DFT results

| formula | system | method | remark | order of magnitude, log10(k/s⁻¹), of the forward rate with zero-point vibrational energy correction at 125 °C | order of magnitude, log10(k/s⁻¹), of the forward rate with zero-point vibrational energy correction at 400 °C | zero-point-corrected log10 of the reverse reaction rate in s⁻¹ at 125 °C | zero-point-corrected log10 of the reverse reaction rate in s⁻¹ at 400 °C |
|---|---|---|---|---|---|---|---|
| near-interface Si-N bond in nitrided SiO2 on Si(110) | 0.2 Å into the amorphous SiO2 from interface 1, total charge 0, reaction: Si-N + H2 → Si-H + H-N | RPBE + transition-state theory with a kT/h prefactor | one path at one site in one model; may include a change elsewhere in the stack; not checked against measurements | 0.6 | 5.8 | -7.6 | 1.0 |
| V_O defect in the interface region of HfO2 on GaN(0001) | 1.5 Å into the amorphous HfO2 from interface 2, the N face, (000-1), of GaN against HfO2, total charge +1, reaction: H in the O vacancy → the vacancy + H on a nearby anion | HISS + transition-state theory with a kT/h prefactor | one path at one site in one model; not checked against measurements | -13.8 | -2.7 | 7.1 | 9.7 |
| intact Ga–O bond close to the SiO2/polar-face GaN interface | 0.0 Å into the GaN from interface 1, the Ga face, (0001), of GaN against SiO2, total charge 0, reaction: among the atoms of Ga-O + HF, a step that breaks Ga-O, Ga-F and O-H and forms Ga-F, Ga-O and O-H | HSE06 + transition-state theory with a kT/h prefactor | one path at one site in one model; a more direct path may be much lower; not checked against measurements | 7.1 | 9.7 | -1.1 | 4.8 |
| Ga dangling bond backed by two As atoms and one O atom near the Al2O3 interface with the cation-terminated (001) face of In0.5Ga0.5As | 0.5 Å into the In0.5Ga0.5As from interface 1, the upper cation-terminated (001) face of In0.5Ga0.5As against Al2O3, total charge 0, reaction: Ga-H + H′2 → Ga-H′ + HH′ | HISS + transition-state theory with a kT/h prefactor | one path at one site in one model; not checked against measurements | -5.1 | 2.5 | -3.4 | 3.5 |